{"compound": "CoPd15Se32", "space_group": "P-1", "method": "DFT (r2SCAN)", "shear modulus [GPa]": 32, "Young's modulus [GPa]": 80}
{"compound": "GaNi₁₆Ca₂", "space_group": "R3m", "method": "DFT (r2SCAN)", "shear modulus [GPa]": 77, "Young's modulus [GPa]": 197}
{"compound": "Nb3Te", "space_group": "Pm-3n", "method": "r²SCAN+rVV10", "shear modulus [GPa]": 96, "Young's modulus [GPa]": 245}
{"compound": "V₁₂PbO₃₀", "space_group": "P1", "method": "r²SCAN+U", "shear modulus [GPa]": 40, "Young's modulus [GPa]": 102}
{"compound": "LuAsO4", "space_group": "I41/amd", "method": "DFT (r2SCAN)", "shear modulus [GPa]": 68, "Young's modulus [GPa]": 177}
{"compound": "Sr₂Ge₂Bi", "space_group": "P4/mbm", "method": "DFT (r2SCAN)", "shear modulus [GPa]": 28, "Young's modulus [GPa]": 69}
{"compound": "GaCoFe₄", "space_group": "P4/mmm", "method": "DFT (r2SCAN)", "shear modulus [GPa]": 57, "Young's modulus [GPa]": 154}
{"compound": "TiCaO₃", "space_group": "R3̄", "method": "r²SCAN+rVV10", "shear modulus [GPa]": 67, "Young's modulus [GPa]": 175, "measured": "TiCaO3 (perovskite, Pnma): shear modulus = 104 GPa (isotropic aggregate)"}